## RbNiTc2O8 [C2/m]
HSE06 results
magnitude of the largest Ni magnetic moment within atomic spheres: 1.66 μB
magnitude of the largest Tc magnetic moment within atomic spheres: 0.20 μB

## orthorhombic Na2SrWF8 [#47]
HSE06 results
magnitude of the largest W magnetic moment within atomic spheres: 1.03 μB